Computed values

compound, symmetry, system, measured, theory, remark, result
TeSe2, C2, -, -, G0W0 with spin-orbit coupling, -, calculated VBM–CBM gap 1.1 eV
Ti₂Sb₃S₄, "P1̄, No. 2", -, -, r2SCAN+D4, -, E_f -1.0 eV atom⁻¹
Sc2AsS, R-3m, -, -, r2SCAN meta-GGA, -, mean atomic volume 19 Å^3/atom
YBiTe, "P4/nmm, No. 129", -, -, r2SCAN meta-GGA, -, E_f -1.2 eV atom⁻¹
Ni₂Ga₂Sb, "P3m1, No. 156", -, -, r2SCAN meta-GGA, -, mean atomic volume 15 Å^3/atom
CrCo₆Be₅, "Cmmm, No. 65", -, -, r2SCAN meta-GGA, -, calculated density 7.02 g/cm3; formation energy ΔE_cp relative to the most competing phases 15 meV/atom; atomization energy per atom 4.38 eV atom⁻¹; Fermi-level density of states 0.29 per eV per atom
NiCr2O4, Imma, -, -, r2SCAN+U, -, oxygen evolution overpotential η 0.91 V; free energy change from *OH to *O 0.95 eV; ΔG_OH* 0.58 eV
CsYZnTe₃, "Cmcm, No. 63", (010)-oriented surface, -, "HSE06, as a correction to r2SCAN+rVV10", -, HSE06 ionization potential 3.07 eV; HSE06 electron affinity of the most stable surface 0.96 eV
Li₃MnScTiO₆, "C2, No. 5", -, -, r2SCAN+U, the magnetic order is undecided, net magnetic moment μ 0.0 μB per atom
HfZr₂N₄, "I4̄2d, No. 122", -, -, r2SCAN meta-GGA, -, mean atomic volume 11 Å^3/atom
MgPH, "Ama2, No. 40", -, -, HSEsol, -, calculated VBM–CBM gap 2.7 eV
Cs₂Rb₂PdTe₂Cl₂, "Cmmm, No. 65", -, -, r2SCAN+rVV10, -, calculated direct gap E_g^dir 1.54 eV
monoclinic Cu₂SiS₃, -, -, density 3.63 g/cm³ (low-temperature), r2SCAN meta-GGA, -, calculated density 4.00 g/cm3; formation energy ΔE_cp relative to the most competing phases 6 meV/atom; atomization energy per atom 4.10 eV atom⁻¹
CuAlP₄, "P2₁/c, No. 14", -, -, r2SCAN meta-GGA, -, calculated direct gap E_g^dir 1.04 eV
Sr₇Sn₂₃Sb₂O₃₂, "P1, No. 1", -, -, HSE06 hybrid DFT, -, calculated VBM–CBM gap 1.3 eV
GeSi₄C₅, "P2₁, No. 4", (102)-oriented surface, -, r2SCAN meta-GGA, -, specific surface energy 2.5 J m⁻²
stannite Cu2ZnSiTe4, I-42m, (001) surface, -, r2SCAN meta-GGA, may be polar, specific surface energy 0.9 J m⁻²
Li₂Sr₃B₂₆, "Cmmm, No. 65", -, -, HSE06 hybrid DFT, -, calculated direct gap E_g^dir 0.98 eV; calculated band gap including spin-orbit coupling 0.90 eV
Nb₂CSe₂, "P3m1, No. 156", -, -, r2SCAN+rVV10, -, net magnetic moment μ 0.0 μB per atom
Ba₃B₂N₄ (barium nitridoborate), "Pm3̄m, No. 221", -, -, r2SCAN meta-GGA, -, calculated density 4.67 g/cm3; formation energy ΔE_cp relative to the most competing phases 16 meV/atom; atomization energy per atom 5.39 eV atom⁻¹
Mg₁₀VO₁₂, "C2, No. 5", -, -, r2SCAN+U, the magnetic order is undecided, net magnetic moment μ 0.0 μB per atom
ThCr2Si2-type BaNi₂As₂, -, -, -, r2SCAN meta-GGA, -, E_f -0.7 eV atom⁻¹
Ta4TeSe7S, P3m1, -, -, r2SCAN+D4, -, E_f -0.7 eV atom⁻¹
α-manganese telluride, "P6₃/mmc, No. 194", -, bulk modulus 54 GPa, r2SCAN meta-GGA, -, bulk modulus B_0 54 GPa